{"compound": "orthorhombic Ru3La7", "space_group": "Pnma, #62", "system": "(121) surface", "method": "r²SCAN+rVV10", "surface energy [J/m2]": 0.93}
{"compound": "Nd8YCr7O24", "space_group": "P-1", "system": "(201) surface", "method": "r²SCAN", "surface energy [J/m2]": 1.43}
{"compound": "rhombohedral ZrUC2", "space_group": "R-3m, #166", "system": "(10-14) surface", "method": "r²SCAN+rVV10", "surface energy [J/m2]": 1.76}
{"compound": "rhombohedral CdHgSeS", "space_group": "R3m, #160", "system": "(01-15) surface", "method": "r²SCAN+rVV10", "remark": "may be polar", "surface energy [J/m2]": 0.54}
{"compound": "cubic Al31Au", "space_group": "Pm-3m, #221", "system": "(221) surface", "method": "r²SCAN", "surface energy [J/m2]": 1.02}
{"compound": "orthorhombic ZnHf4N2", "space_group": "Cmcm, #63", "system": "(001) surface", "method": "r²SCAN", "surface energy [J/m2]": 2.29}
{"compound": "tetragonal TlBC4N4", "space_group": "I41/a, #88", "system": "(114) surface", "method": "r²SCAN+rVV10", "surface energy [J/m2]": 0.24}
{"compound": "Cu8In7GaSe8S8", "space_group": "C2", "system": "(100) surface", "method": "r²SCAN", "surface energy [J/m2]": 0.46}
{"compound": "UCrC2", "space_group": "Pnma", "system": "(111) surface", "method": "r²SCAN", "surface energy [J/m2]": 1.98}
{"compound": "orthorhombic Nb2Ni4O9", "space_group": "Pbcn, #60", "system": "(102) surface", "method": "r²SCAN", "surface energy [J/m2]": 1.36}
{"compound": "orthorhombic CuPdSr", "space_group": "Imma, #74", "system": "(001) surface", "method": "r²SCAN", "surface energy [J/m2]": 0.76}
{"compound": "monoclinic NiBi11F36", "space_group": "C2, #5", "system": "(11-1) surface", "method": "GGA-PBEsol", "remark": "perhaps lowered by a distortion", "surface energy [J/m2]": 0.36}
{"compound": "cubic Zn4Te3Se", "space_group": "P-43m, #215", "system": "(100) surface", "method": "r²SCAN+rVV10", "surface energy [J/m2]": 0.58}
{"compound": "Hf3TiV8", "space_group": "Cm", "system": "(001) surface", "method": "r²SCAN", "surface energy [J/m2]": 2.06}
{"compound": "Cr2B", "space_group": "I4/mcm", "system": "(101) surface, no spin", "method": "r²SCAN", "surface energy [J/m2]": 3.67}
{"compound": "Pt9Ag17As", "space_group": "R3m", "system": "(10-11) surface", "method": "r²SCAN", "surface energy [J/m2]": 1.06}
{"compound": "trigonal AlGa2Fe6", "space_group": "P-3m1, #164", "system": "(01-12) surface", "method": "r²SCAN", "surface energy [J/m2]": 1.80}
{"compound": "tetragonal SiS2", "system": "(112) surface", "method": "r²SCAN", "surface energy [J/m2]": 0.66}
{"compound": "ilmenite (TiFeO3)", "system": "(10-14) surface", "method": "r²SCAN", "surface energy [J/m2]": 0.87}
{"compound": "Ba2BiF2", "space_group": "I4/mmm", "system": "(100) surface", "method": "r²SCAN", "surface energy [J/m2]": 0.48}
{"compound": "CaSnO3", "space_group": "Pnma", "system": "(110) surface", "method": "r²SCAN", "surface energy [J/m2]": 1.44}
{"compound": "monoclinic Cu3AsSe3S", "space_group": "Cm, #8", "system": "(221) surface", "method": "r²SCAN", "surface energy [J/m2]": 0.29}
{"compound": "tetragonal Sn3AgK", "space_group": "I4mm, #107", "system": "(110) surface", "method": "r²SCAN+rVV10", "surface energy [J/m2]": 0.60}
{"compound": "triclinic Mn5Mg4Te3O18", "space_group": "P-1, #2", "system": "(100) surface", "method": "r²SCAN+U", "remark": "may be polar", "surface energy [J/m2]": 1.14}